Simulation summary

the transition state for the gas-phase abstraction reaction ZrCl4 + SiCl3 → ZrCl3 + SiCl4 (doublet PES) was studied in ωB97X-D3(BJ), where its unsigned imaginary frequency νi equals 58 1/cm, its zirconium–chlorine interatomic distance for the additional bond joining the reactants equals 2.91 Å, its bond order (Mayer) of the additional Zr···Cl bonding interaction between the reactants equals 0.25, its zirconium–silicon interatomic distance for the additional bond joining the reactants equals 2.84 Å, its bond order (Mayer) of the additional Zr···Si bonding interaction between the reactants equals 0.39 and its net Hirshfeld charge on the first reactant moiety equals -0.13 e.
P_{N} in AlN (aluminium nitride) (orientation-averaged, 1E20 defects/cm3, defect charge +1 e, 1 unpaired e⁻, free-carrier scattering not included) was studied in PBEsol (partly with r2SCAN force constants) + T-matrix and Boltzmann transport (remark: the same calculation in r2SCAN missed its lab check on dopants that give free carriers; leaves out scattering by the defect's spin or reorientation; sensitive to a small gap between the defect's levels), where its LTC at 300 K with the defect modelled solely by its mass difference ΔM equals 266 W m⁻¹ K⁻¹.
W(CH3)2* → W(CH3)* + CH3* on Si-terminated tetragonal WSi2(112) was studied in optB88-vdW//rev-vdW-DF2 (remark: this method puts whole depositions too far uphill), where its energy of reaction with all species adsorbed separately equals -0.64 eV.
Within PBEsol + Kubo-Greenwood, silicon atoms randomly occupying molybdenum lattice sites in MoSi2 (moly disilicide) in I4/mmm, #139 (concentration 17% on the molybdenum sublattice, 5.8 per 100 sites overall, frozen ions, orientationally averaged) (remark: not checked against measurements; the true value may be far higher, owing to localization; the host has few or slow carriers, so it may be off severalfold) is found to have a ρ0 of 320 μΩ cm and a specific residual resistivity of the defects ρ0/c of 55 μΩ cm per % of sites.
The reaction MoCl5 → MoCl4* + Cl* at a full inhibitor layer of benzotriazole (bound by benzotriazole → C6H5N3*; 2.0 per nm²) on bare Mo(110) (1.54 nm² cell) was studied in r2SCAN+rVV10 (remark: not checked against measurements; the inhibitors move aside, over an unknown barrier), where its reaction energy before product desorption, relative to the separated reactants equals -4.53 eV.
Within r2SCAN meta-GGA, a nearest-neighbor V_{N}–Si_{N} pair in β-trisilicon tetranitride (N sites: CN = 3 to Si, d_avg = 1.74 Å, and CN = 3 to Si, d_avg = 1.74 Å, M = 1 μB (q = -1), 0 μB (q = -2)) (remark: one charge is never the lowest (negative U); this method missed its lab check) is found to have an ε(-/2-) − Ev of 3.05 eV and an Ec − ε(-/2-) of 1.94 eV.
Within HSE06 on r2SCAN geometries, an O atom (neighbours Zn at 1.95 Å (which has 4 O), In at 2.09 Å (5 O), In at 2.09 Å (3 O); 3.78 Å from the defect) at an O vacancy holding one H (charge 0; as H on metal; the missing O was bonded to 2 In and 1 Ga; nearest metals Ga at 1.7 Å, In at 1.9 Å, Ga at 3.3 Å, In at 3.4 Å and Zn at 3.7 Å) in low-density a-InGaZnO4 (ρ = 4.75 g/cm³) (remark: a learned potential made the glass; this form is never the stable one in HSE06) is found to have a s-projected atomic spin population (PAW sphere) of 0.010 electrons and a np↑ − np↓ within the atomic PAW sphere of 0.053 electrons.
Cl on P's site in zinc-blende InP in F-43m (in its lowest form at each charge) was studied in HSE06 hybrid DFT, where its principal value of the isotropic elastic dipole tensor, P, for q = +2 and EF = E_VBM (positive = expansive) equals 6.8 eV.
A vacancy of Zn in wurtzite ZnO in P63mc (charge 0, spin 1, about Cs symmetry, nucleus: O with 4 Zn at 1.95 to 1.99 Å, 3.02 Å from the atom with the most spin, mean of 2 alike) was studied in HSE06 hybrid DFT, where its isotropic part of the ¹⁷O hyperfine tensor equals -2.02 MHz, its ¹⁷O dipolar hyperfine coupling T (A∥ = a_iso + 2T) equals -3.04 MHz, its quadrupolar coupling constant χ of oxygen-17 equals -0.64 MHz, its asymmetry parameter η equals 0.34, its integrated spin magnetization in the atom's Voronoi volume equals 0.032 electrons and its s-projected spin magnetization within the atom's PAW sphere equals 0.001 electrons.
Within LDA on r2SCAN+rVV10 geometries, a shorted capacitor of polar (Pca21) Hf0.5Zr0.5O2 (001) between W(110) electrodes (8 cation planes thick, ordered alloy, bcc W strained to fit the film, abrupt single-domain model, polarization counted from cubic fluorite, with Nb in place of all the outermost cations and 1/2 O added for each outermost cation at its top interface, polarized toward the top interface) (remark: the same calculation in HSE06 missed its lab check) is found to have a Schottky barrier for electrons ΦBn (P away from the contact) of 1.27 eV, an electron barrier Φe at the interface with positive bound polarization charge of 1.25 eV, a p-type Schottky barrier with polarisation pointing away from the interface of 2.72 eV and a depth of the valence-band maximum below the electrode Fermi level (P toward the interface) of 2.74 eV.
Within HSE06 hybrid DFT, a nearest-neighbor V_{O}–F_{O} pair in ordered Hf0.5Zr0.5O2 in Pc, #7 (polar orthorhombic phase, Hf and Zr in alternate (001) planes, charge 0, spin 1/2, on the O site with 2 Hf and 1 Zr at a mean 2.11 Å and the O site with 2 Hf and 2 Zr at a mean 2.19 Å, about C1 symmetry, nucleus: O with 2 Hf at 2.03 to 2.17 Å and 1 Zr at 2.09 Å, 3.58 Å from the atom with the most spin) is found to have a ¹⁷O A-tensor eigenvalue of smallest magnitude of -13.2 MHz, a ¹⁷O A-tensor eigenvalue of intermediate magnitude of -13.3 MHz, a ¹⁷O HFC principal value Aii (greatest in magnitude) of -24.1 MHz and a core spin-polarisation contribution to A_iso(¹⁷O) of 2.48 MHz.
Within ωB97M-V without VV10//ωB97X-D3(BJ), gaseous InH(NH3) (name: amminehydridoindium) (remark: not checked against measurements) is found to have a mean electronic polarisability at zero frequency of 10.5 Å3.
An O atom (bonded to 1 In, 1 Ga and 1 Zn; 3.93 Å from the defect) at interstitial H (charge +1; as a hydroxyl; nearest metals Ga at 2.4 Å, Zn at 2.5 Å, Zn at 2.8 Å, Zn at 2.9 Å and Zn at 2.9 Å) in a-InGaZnO (In:Ga:Zn = 1:3:2) was studied in r2SCAN meta-GGA (remark: not checked against measurements; a learned potential made the glass; without the cell's charged background, about 0.2 eV higher per unit of positive charge; with the core hole its sign may differ), where its initial-state O 1s core-level shift (CLS) from the mean O binding energy in the defect-free film equals -0.20 eV and its initial-state ΔBE(O 1s) vs. the same atom without the defect equals 0.02 eV.
Within transition-state theory on optB88-vdW//r2SCAN+rVV10, tetrakis(dimethylamido)hafnium adsorbed on a full inhibitor layer of (dimethylamino)trimethylsilane (bound by SiMe3(NMe2) + H* → SiC3H9* + C2H7N; 2.5 per nm²), less one molecule per cell, on disordered RuO2/Ru(0001) with 3.8 OH nm⁻², a stand-in for ruthenium's native oxide (surface cell area 1.57 nm², p = 10 Pa) (remark: not checked against measurements; its electronic state is in doubt; one patch of a glass that a learned potential made; with estimated vibrations) is found to have a log10 θ_mol,eq (fractional, non-reactive) at 250 °C of -4.0.
Within r2SCAN-D4//PBE0-D3(BJ), the gas-phase reaction WOCl4(PMe3) → WOCl4 + PMe3 (remark: this method missed its lab check) is found to have a DH_298 (bond dissociation enthalpy) of 96.8 kJ/mol.
Within rev-vdW-DF2//r2SCAN+rVV10, the etch step (*Si)GeHF2 + HF(g) + H2O(g) → *SiH + GeHF3(g) + H2O(g) (HF breaking the last Ge-Si back bond, with H2O as the proton's relay) on (111) surface of silicon with every outermost atom terminated by a single hydrogen atom (periodic slab with a lateral area of 1.15 nm²) (remark: not checked against measurements) is found to have a total binding energy of the two coadsorbed reactants relative to the free molecules and surface (negative if bound) of -0.87 eV, an overall reaction energy (isolated reactants to isolated products) of 0.02 eV, an energy of the adsorbed products relative to the separated reactants of -0.33 eV and an energy to remove the two co-adsorbed product molecules to the gas phase of 0.34 eV.